First-principles data

Within r2SCAN+rVV10, a (100)-oriented surface of InOF-1 (C₁₆H₈In₂O₁₀) (terminated by H (out of In₂H) over half a plane of H₂O₄, 2 O, 2 In (out of In₂H) and 2 C) is found to have a position of filled surface states above the valence band edge of 0.31 eV, an energy of the lowest unoccupied surface state below the CBM of 0.30 eV and a half the trace of the surface stress tensor (tensile positive) of 0.2 N/m.

Within r²SCAN, BaReH₉ (10-10) (space group P6₃/mmc) (terminated by H over 4 H, Re and 2 H) is found to have a position of filled surface states above the valence band edge of 0.38 eV and a half the trace of the surface stress tensor (tensile positive) of -0.1 N/m.

rutile ZnF₂ (100) (space group P4₂/mnm) (terminated by F over Zn) was studied in r²SCAN, where its position of filled surface states above the valence band edge equals 0.12 eV and its half the trace of the surface stress tensor (tensile positive) equals 0.9 N/m.

Within r²SCAN, ZnPtF₆ (11-26) (space group R-3) (terminated by 2 F (out of 3 F) over F (out of 3 F) and ZnPt) is found to have a position of filled surface states above the valence band edge of 0.98 eV and a half the trace of the surface stress tensor (tensile positive) of 0.5 N/m.

The (001) surface of SrVO2(PO4) (space group P21/c) (ending in O over Sr) was studied in r²SCAN, where its position of filled surface states above the valence band edge equals 0.18 eV and its half the trace of the surface stress tensor (tensile positive) equals 0.8 N/m.

LiMo₃O₄(PO₄)₃ (010) (space group P-1) (terminated by 2 O (out of 3 O) over O, O (out of 3 O) and 2 P) was studied in r2SCAN+U, where its position of filled surface states above the valence band edge equals 0.48 eV and its half the trace of the surface stress tensor (tensile positive) equals 1.0 N/m.

The (001) surface of CrP3O9 (space group P21/c) (ending in O (out of 3 O) over CrO (out of CrO3), O, O, P, P, half a plane of O, O, O (out of CrO2), 2 O (out of 3 O) and P) was studied in r2SCAN+U, where its position of filled surface states above the valence band edge equals 0.48 eV, its energy of the lowest unoccupied surface state below the CBM equals 2.30 eV and its half the trace of the surface stress tensor (tensile positive) equals 0.3 N/m.

The (011) surface of CuCd2(PO4)2 (space group P-1) (ending in Cd over O) was studied in r²SCAN, where its position of filled surface states above the valence band edge equals 0.25 eV and its half the trace of the surface stress tensor (tensile positive) equals -0.9 N/m.

The (101) surface of Pd2OCl2 (space group I41/amd) (ending in half a plane of Pd over Cl) was studied in r²SCAN, where its position of filled surface states above the valence band edge equals 0.14 eV, its energy of the lowest unoccupied surface state below the CBM equals 0.78 eV and its half the trace of the surface stress tensor (tensile positive) equals 0.2 N/m.

ZnFeAlO₄ (001) (space group Imma) (terminated by half a plane of Al₂O₄ over Zn) was studied in r2SCAN+U, where its position of filled surface states above the valence band edge equals 0.76 eV and its half the trace of the surface stress tensor (tensile positive) equals 1.9 N/m.

Within r2SCAN+rVV10, Ba₄CaS₅ (10-14) (space group R-3m) (terminated by half a plane of CaS over Ba) is found to have a position of filled surface states above the valence band edge of 0.37 eV and a half the trace of the surface stress tensor (tensile positive) of -0.2 N/m.

The (110) surface of α-PbO2-type SnO2 (space group Pbcn) (ending in O over Sn) was studied in r²SCAN, where its position of filled surface states above the valence band edge equals 0.57 eV and its half the trace of the surface stress tensor (tensile positive) equals -1.0 N/m.

CaYCuS₃ (001) (space group Cmcm) (terminated by half a plane of CaCuS over S) was studied in r²SCAN, where its position of filled surface states above the valence band edge equals 0.36 eV and its half the trace of the surface stress tensor (tensile positive) equals -0.4 N/m.

Within r²SCAN, the (0001) surface of CaAl2O(BO3)2 (space group R-3c) (ending in half a plane of Ca over O3B) is found to have a position of filled surface states above the valence band edge of 0.35 eV, an energy of the lowest unoccupied surface state below the CBM of 1.00 eV and a half the trace of the surface stress tensor (tensile positive) of -1.9 N/m.

Within r²SCAN, the (101) surface of LiScF4 (space group I41/a) (ending in F over Li) is found to have a position of filled surface states above the valence band edge of 0.52 eV, an energy of the lowest unoccupied surface state below the CBM of 0.11 eV and a half the trace of the surface stress tensor (tensile positive) of 0.4 N/m.

Within r2SCAN+rVV10, Ba₂LaInTe₅ (100) (space group Cmc2₁) (terminated by Ba₂LaInTe₅ over Ba₂LaInTe₅) is found to have a position of filled surface states above the valence band edge of 0.20 eV and a half the trace of the surface stress tensor (tensile positive) of 0.4 N/m.

Within r²SCAN, the (100) surface of Sr2WO5 (space group C2/c) (ending in Sr over 2 O) is found to have a position of filled surface states above the valence band edge of 0.10 eV and a half the trace of the surface stress tensor (tensile positive) of 1.4 N/m.

Ba₂Gd(BO₃)₂Cl (100) (space group P2₁/m) (terminated by O over Ba) was studied in r²SCAN, where its position of filled surface states above the valence band edge equals 0.36 eV, its energy of the lowest unoccupied surface state below the CBM equals 0.13 eV and its half the trace of the surface stress tensor (tensile positive) equals 0.8 N/m.

K₃SbSe₃ (110) (space group P2₁3) (terminated by K over Se and 2 Se) was studied in r2SCAN+rVV10, where its position of filled surface states above the valence band edge equals 0.11 eV and its half the trace of the surface stress tensor (tensile positive) equals -0.1 N/m.

A (001)-oriented surface of In(SeO₃)(OH) (space group P-1) (terminated by 2 O over Se) was studied in r²SCAN, where its position of filled surface states above the valence band edge equals 0.24 eV and its half the trace of the surface stress tensor (tensile positive) equals 0.1 N/m.

Within r²SCAN, AgGaGeO₄ (100) (space group I-4) (terminated by O over O and AgGaGe) is found to have a position of filled surface states above the valence band edge of 0.50 eV and a half the trace of the surface stress tensor (tensile positive) of -0.3 N/m.

Within r2SCAN+U, the (001) surface of Ni3Mo2O8(TeO3) (space group C2/m) (ending in 2 O over O) is found to have a position of filled surface states above the valence band edge of 0.32 eV and a half the trace of the surface stress tensor (tensile positive) of 0.6 N/m.

VF₄ (31-1) (space group P2₁/c) (terminated by F (out of V₂F₂) over 2 F, F, V₂F (out of V₂F₂) and F) was studied in r2SCAN+U+rVV10, where its position of filled surface states above the valence band edge equals 1.09 eV and its half the trace of the surface stress tensor (tensile positive) equals -0.1 N/m.

Within r2SCAN+rVV10, KCdCl₃ (100) (space group Pnma) (terminated by Cl over K) is found to have a position of filled surface states above the valence band edge of 0.66 eV and a half the trace of the surface stress tensor (tensile positive) of 0.2 N/m.